## amorphous GaZnO_x (Ga/Zn = 1/1), O atom (bonded to 3 Ga; 3.47 Å from the defect) at interstitial H (charge -1; as a hydroxyl; nearest metals Ga at 2.3 Å, Zn at 2.4 Å, Zn at 2.6 Å, Zn at 2.7 Å and Zn at 2.9 Å)
HSE06 on r2SCAN geometries results
remark: such values missed their lab check; a learned potential made the glass; metals trap two of the electrons
NQCC C_Q for ¹⁷O: 5.56 MHz

## a-In–Ga–Zn–O with cation ratio In:Ga:Zn = 3:2:1, O atom (bonded to 3 In and 1 Ga; 2.95 Å from the defect) at interstitial H (charge -1; as H on metal; nearest metals In at 1.8 Å, Ga at 2.5 Å, Zn at 2.7 Å, In at 3.0 Å and Ga at 3.1 Å)
LAK on r2SCAN geometries results
remark: such values missed their lab check; a learned potential made the glass; usually not the lowest form at this charge
NQCC C_Q for ¹⁷O: 1.89 MHz

## amorphous InGaO_x (In/Ga = 3/1), O atom (bonded to 2 In and 1 Ga; 2.21 Å from the defect) at an O vacancy holding two H (charge +2; as one H on metal and a hydroxyl; the missing O was bonded to 2 In and 2 Ga; nearest metals Ga at 1.8 Å, In at 2.4 Å, Ga at 2.4 Å, In at 2.4 Å and Ga at 3.4 Å)
HSE06 on r2SCAN geometries results
remark: such values missed their lab check; a learned potential made the glass
NQCC C_Q for ¹⁷O: 6.86 MHz

## amorphous GaZnO_x (Ga/Zn = 5/1), O atom (bonded to 3 Ga at 1.87 to 1.89 Å), pristine, quenched model 5
r2SCAN with semicore states results
remark: such values missed their lab check; a learned potential made the glass
NQCC C_Q for ¹⁷O: 5.87 MHz

## amorphous InGaO_x (In/Ga = 1/2), O atom (bonded to 2 In and 1 Ga at 1.83 to 2.16 Å), pristine, quenched model 6
r2SCAN with semicore states results
remark: such values missed their lab check; a learned potential made the glass
NQCC C_Q for ¹⁷O: 4.08 MHz

## amorphous InGaO_x (In/Ga = 1/1), O atom (bonded to 2 In and 1 Ga; 3.37 Å from the defect) at an O vacancy holding one H (charge -1; as H on metal; the missing O was bonded to 2 In and 1 Ga; nearest metals Ga at 1.5 Å, In at 1.8 Å, In at 2.3 Å, Ga at 3.0 Å and Ga at 3.3 Å)
LAK on r2SCAN geometries results
remark: such values missed their lab check; a learned potential made the glass; it may ionize in a larger cell; metals trap two of the electrons, and in HSE06 such forms are almost never as stable as charge +1; the sign means little, as η is near 1
NQCC C_Q for ¹⁷O: -2.89 MHz

## amorphous InGaO_x (In/Ga = 2/1), O atom (bonded to 3 In and 1 Ga; to 2 In and 1 Ga without the defect; 3.42 Å from the defect) at an O vacancy holding one H (charge -1; as H on metal; the missing O was bonded to 3 In and 1 Ga; nearest metals In at 1.9 Å, Ga at 2.1 Å, In at 2.1 Å, In at 2.6 Å and In at 3.3 Å)
HSE06 on r2SCAN geometries results
remark: such values missed their lab check; a learned potential made the glass; the structure isn't a minimum in HSE06; it may ionize in a larger cell; metals trap two of the electrons, and in HSE06 such forms are almost never as stable as charge +1
NQCC C_Q for ¹⁷O: 3.00 MHz

## amorphous Ga-Zn oxide (Ga:Zn = 1:5), O atom (bonded to 4 Zn at 1.87 to 2.02 Å) (the lower in coupling of 2 such), defect-free, quenched sample 6
r2SCAN with semicore states results
remark: such values missed their lab check; a learned potential made the glass; the sign means little, as η is near 1
NQCC C_Q for ¹⁷O: 2.35 MHz

## amorphous In-Ga-Zn oxide (In:Ga:Zn = 1:3:6), O atom (bonded to 1 Ga and 2 Zn; 2.80 Å from the defect) at an O vacancy holding two H (charge 0; as two H on metals; the missing O was bonded to 4 Zn; nearest metals Zn at 1.8 Å, Zn at 2.1 Å, Zn at 2.4 Å, Zn at 2.8 Å and Ga at 3.4 Å)
DFT (r2SCAN) results
remark: such values missed their lab check; a learned potential made the glass
NQCC C_Q for ¹⁷O: 3.39 MHz
quadrupolar asymmetry parameter ηQ: 0.25

## a-Ga2O3, O atom (bonded to 3 Ga; 2.61 Å from the defect) at an O vacancy holding two H (charge +2; as one H on metal and a hydroxyl; the missing O was bonded to 3 Ga; nearest metals Ga at 1.7 Å, Ga at 2.1 Å, Ga at 2.9 Å, Ga at 3.3 Å and Ga at 3.4 Å)
LAK on r2SCAN geometries results
remark: such values missed their lab check; a learned potential made the glass
NQCC C_Q for ¹⁷O: 5.41 MHz

## amorphous GaZnO_x (Ga/Zn = 2/1), O atom (bonded to 2 Ga and 1 Zn; 3.53 Å from the defect) at interstitial H (charge +1; as a hydroxyl; nearest metals Ga at 2.3 Å, Ga at 2.4 Å, Ga at 2.6 Å, Ga at 3.3 Å and Ga at 3.3 Å)
DFT (r2SCAN) results
remark: such values missed their lab check; a learned potential made the glass
NQCC C_Q for ¹⁷O: 4.65 MHz
quadrupolar asymmetry parameter ηQ: 0.73

## a-In–Ga–Zn–O with cation ratio In:Ga:Zn = 1:2:1, O atom (bonded to 1 In, 1 Ga and 1 Zn; to 2 In, 1 Ga and 1 Zn without the defect; 2.78 Å from the defect) at interstitial H (charge -1; as H on metal; nearest metals Zn at 1.6 Å, Ga at 1.8 Å, Ga at 2.6 Å, Ga at 3.2 Å and In at 3.2 Å)
LAK on r2SCAN geometries results
remark: such values missed their lab check; a learned potential made the glass; usually not the lowest form at this charge; includes a lasting rearrangement of the glass
NQCC C_Q for ¹⁷O: 3.53 MHz

## a-In–Ga–Zn–O with cation ratio In:Ga:Zn = 10:1:1, O atom (bonded to 3 In; 3.42 Å from the defect) at an O vacancy holding one H (charge +1; as H on metal; the missing O was bonded to 3 In and 1 Ga; nearest metals Ga at 1.9 Å, In at 2.3 Å, In at 2.5 Å, In at 2.8 Å and In at 3.5 Å)
HSE06 on r2SCAN geometries results
remark: such values missed their lab check; a learned potential made the glass
NQCC C_Q for ¹⁷O: 5.50 MHz

## a-In–Ga–Zn–O with cation ratio In:Ga:Zn = 2:3:1, O atom (bonded to 1 In and 2 Ga; 3.72 Å from the defect) at interstitial H (charge -1; as a hydroxyl; nearest metals Ga at 2.3 Å, In at 2.7 Å, In at 2.8 Å, In at 3.1 Å and Ga at 3.2 Å)
LAK on r2SCAN geometries results
remark: such values missed their lab check; a learned potential made the glass; it may ionize in a larger cell; metals trap two of the electrons, and in HSE06 such forms are almost never as stable as charge +1
NQCC C_Q for ¹⁷O: 3.73 MHz

## a-In–Ga–Zn–O with cation ratio In:Ga:Zn = 2:1:3, O atom (bonded to 2 In and 2 Zn; 2.18 Å from the defect) at interstitial H (charge -1; as a hydroxyl; nearest metals Zn at 2.5 Å, In at 2.5 Å, Zn at 2.5 Å, Zn at 2.6 Å and In at 2.7 Å)
DFT (r2SCAN) results
remark: such values missed their lab check; a learned potential made the glass; it may ionize in a larger cell; metals trap two of the electrons, and in HSE06 such forms are almost never as stable as charge +1
NQCC C_Q for ¹⁷O: 1.61 MHz
quadrupolar asymmetry parameter ηQ: 0.76

## amorphous In-Zn oxide (In:Zn = 2:1), O atom (bonded to 2 In and 2 Zn; 2.71 Å from the defect) at an O vacancy holding two H (charge 0; as two H on metals; the missing O was bonded to 4 In; nearest metals In at 1.9 Å, In at 2.1 Å, In at 2.4 Å, In at 2.6 Å and In at 3.4 Å)
LAK on r2SCAN geometries results
remark: such values missed their lab check; a learned potential made the glass; the sign means little, as η is near 1
NQCC C_Q for ¹⁷O: 2.90 MHz

## amorphous In-Zn oxide (In:Zn = 1:5), O atom (neighbours Zn at 1.86 Å (which has 3 O), Zn at 1.95 Å (4 O), Zn at 2.14 Å (4 O), In at 2.17 Å (5 O); 2.46 Å from the defect) at an O vacancy (charge +2; the missing O was bonded to 1 In and 3 Zn; nearest metals Zn at 2.0 Å, Zn at 2.2 Å, Zn at 2.5 Å, In at 2.6 Å and In at 3.3 Å)
LAK on r2SCAN geometries results
remark: such values missed their lab check; a learned potential made the glass
NQCC C_Q for ¹⁷O: 2.95 MHz
quadrupolar asymmetry parameter ηQ: 0.30

## amorphous InGaO_x (In/Ga = 1/5), O atom (bonded to 3 Ga; 2.48 Å from the defect) at an O vacancy holding two H (charge 0; as two H on metals; the missing O was bonded to 1 In and 2 Ga; nearest metals Ga at 2.0 Å, In at 2.0 Å, Ga at 2.4 Å, Ga at 3.0 Å and Ga at 3.2 Å)
DFT (r2SCAN) results
remark: such values missed their lab check; a learned potential made the glass
NQCC C_Q for ¹⁷O: 4.17 MHz
quadrupolar asymmetry parameter ηQ: 0.20

## amorphous InZnO_x (In/Zn = 5/1), O atom (bonded to 4 In at 2.08 to 2.27 Å), pristine, quenched model 3
r2SCAN with semicore states results
remark: such values missed their lab check; a learned potential made the glass
NQCC C_Q for ¹⁷O: -2.51 MHz

## a-In–Ga–Zn–O with cation ratio In:Ga:Zn = 5:1:6, O atom (bonded to 3 In and 1 Zn; 3.90 Å from the defect) at an O vacancy (charge 0; the missing O was bonded to 4 Zn; nearest metals Zn at 1.6 Å, Zn at 1.6 Å, Zn at 1.7 Å, Zn at 2.1 Å and Ga at 3.5 Å)
HSE06 on r2SCAN geometries results
remark: such values missed their lab check; a learned potential made the glass; the sign means little, as η is near 1
NQCC C_Q for ¹⁷O: 1.84 MHz

## underdense amorphous InGaZnO4 of density 5.24 g/cm³, O atom (bonded to 3 Ga and 1 Zn; to 2 Ga and 1 Zn without the defect; 2.71 Å from the defect) at an O vacancy with one H 2.6 Å away (charge -1; as H on metal; the missing O was bonded to 2 In and 2 Zn; the metals nearest to the vacant site are In at 1.6 Å, In at 2.0 Å, Zn at 2.2 Å, Zn at 2.3 Å and Ga at 3.4 Å)
LAK on r2SCAN geometries results
remark: such values missed their lab check; a learned potential made the glass; metals trap two of the electrons, and in HSE06 such forms are almost never as stable as charge +1
NQCC C_Q for ¹⁷O: 3.31 MHz

## a-In–Ga–Zn–O with cation ratio In:Ga:Zn = 3:1:1, O atom (bonded to 3 In; to 4 In without the defect; 3.92 Å from the defect) at an O vacancy with one H 2.7 Å away (charge -1; as H on metal; the missing O was bonded to 2 In and 1 Ga; the metals nearest to the vacant site are In at 1.5 Å, Ga at 1.7 Å, In at 2.9 Å, Zn at 3.2 Å and In at 3.3 Å)
HSE06 on r2SCAN geometries results
remark: such values missed their lab check; a learned potential made the glass; metals trap two of the electrons, and in HSE06 such forms are almost never as stable as charge +1; includes a lasting rearrangement of the glass
NQCC C_Q for ¹⁷O: 3.77 MHz

## amorphous In-Zn oxide (In:Zn = 1:2), O atom (bonded to 2 In and 2 Zn; 3.58 Å from the defect) at an O vacancy holding two H (charge +2; as one H on metal and a hydroxyl; the missing O was bonded to 1 In and 3 Zn; nearest metals Zn at 1.9 Å, Zn at 2.0 Å, In at 2.2 Å, Zn at 2.2 Å and Zn at 2.8 Å)
HSE06 on r2SCAN geometries results
remark: such values missed their lab check; a learned potential made the glass
NQCC C_Q for ¹⁷O: -3.20 MHz

## a-In–Ga–Zn–O with cation ratio In:Ga:Zn = 5:1:3, O atom (bonded to 1 In, 1 Ga and 1 Zn; 2.66 Å from the defect) at an O vacancy (charge 0; the missing O was bonded to 2 In, 1 Ga and 1 Zn; nearest metals In at 1.7 Å, In at 1.9 Å, Zn at 2.6 Å, Ga at 3.2 Å and Ga at 3.3 Å)
DFT (r2SCAN) results
remark: such values missed their lab check; a learned potential made the glass
NQCC C_Q for ¹⁷O: 5.24 MHz
quadrupolar asymmetry parameter ηQ: 0.46

## amorphous In-Zn oxide (In:Zn = 1:1), O atom (bonded to 2 In and 2 Zn; 3.41 Å from the defect) at interstitial H (charge -1; as a hydroxyl; nearest metals In at 2.5 Å, In at 2.5 Å, In at 2.7 Å, Zn at 2.8 Å and In at 2.9 Å)
HSE06 on r2SCAN geometries results
remark: such values missed their lab check; a learned potential made the glass; it may ionize in a larger cell; metals trap two of the electrons, and in HSE06 such forms are almost never as stable as charge +1
NQCC C_Q for ¹⁷O: 4.64 MHz

## amorphous In-Ga-Zn oxide (In:Ga:Zn = 4:1:1), O atom (bonded to 4 In; 2.84 Å from the defect) at interstitial H (charge +1; as a hydroxyl; nearest metals Zn at 2.4 Å, Ga at 2.5 Å, In at 2.6 Å, In at 2.8 Å and In at 2.9 Å)
DFT (r2SCAN) results
remark: such values missed their lab check; a learned potential made the glass
NQCC C_Q for ¹⁷O: -1.08 MHz
quadrupolar asymmetry parameter ηQ: 0.46

## amorphous Ga-Zn oxide (Ga:Zn = 1:2), O atom (bonded to 1 Ga and 3 Zn; 3.23 Å from the defect) at an O vacancy (charge 0; the missing O was bonded to 2 Ga and 1 Zn; nearest metals Zn at 1.5 Å, Ga at 1.9 Å, Ga at 2.4 Å, Zn at 3.2 Å and Zn at 3.4 Å)
DFT (r2SCAN) results
remark: such values missed their lab check; a learned potential made the glass
NQCC C_Q for ¹⁷O: -2.03 MHz
quadrupolar asymmetry parameter ηQ: 0.51